Simulation summary

- InAuPdSn (space group P3m1): r²SCAN elastic constant C13 85.08 GPa, elastic constant C33 155.7 GPa, elastic constant C44 44.36 GPa, Drude plasma energy (mean over directions) 7.136 eV, Drude plasma energy (in the basal plane) 7.692 eV, Drude plasma energy (along c) 5.867 eV
- NbZrN (space group P3m1, no. 156): r²SCAN elastic constant C13 117.4 GPa, elastic constant C33 406.7 GPa, elastic constant C44 94.59 GPa, Drude plasma energy (mean over directions) 3.081 eV, Drude plasma energy (in the basal plane) 2.844 eV, Drude plasma energy (along c) 3.506 eV
- TiSiC2 (space group P-4m2, no. 115): GGA-PBEsol elastic constant C13 138.2 GPa, elastic constant C33 300.4 GPa, elastic constant C44 47.21 GPa, Poisson's ratio (Hill average) 0.363, longitudinal speed of sound in a polycrystal 8.627 km/s, transverse speed of sound in a polycrystal 4.005 km/s
- AgScS2 (space group R-3m): GGA-PBEsol elastic constant C13 66.98 GPa, elastic constant C33 101.2 GPa, elastic constant C44 2.04 GPa, Poisson's ratio (Hill average) 0.427
- Bi2Mg2Ca (space group P-3m1, no. 164), under 1 GPa pressure: GGA-PBEsol elastic constant C13 25.16 GPa, elastic constant C33 67.15 GPa, elastic constant C44 28.31 GPa, Poisson's ratio (Hill average) 0.252, longitudinal speed of sound in a polycrystal 3.599 km/s, transverse speed of sound in a polycrystal 2.072 km/s
- TaVN (space group P3m1): r²SCAN elastic constant C13 185.3 GPa, elastic constant C33 450.9 GPa, elastic constant C44 107.2 GPa, Drude plasma energy (mean over directions) 5.258 eV, Drude plasma energy (in the basal plane) 5.063 eV, Drude plasma energy (along c) 5.627 eV
- Hf2CuAl (space group P4/mmm), on the lattice of Ti2CuAl: GGA-PBEsol elastic constant C13 181.2 GPa, elastic constant C33 307.2 GPa, elastic constant C44 138.2 GPa, Drude plasma energy (mean over directions) 4.788 eV, Drude plasma energy (in the basal plane) 5.270 eV, resistivity times mean free path, ρλ (mean over directions) 12.21 10⁻¹⁶ Ω m²
- hcp Tl: GGA-PBEsol elastic constant C13 30.56 GPa, elastic constant C33 62.93 GPa, elastic constant C44 9.79 GPa, Poisson's ratio (Hill average) 0.419; vs measured: C13 = 29 GPa (single crystal, 300 K), C33 = 54.9 GPa (hexagonal, single crystal, 298 K), C44 = 7.3 GPa (hexagonal, single crystal, 298 K, adiabatic), Poisson's ratio = 0.45 (α-Tl, hcp)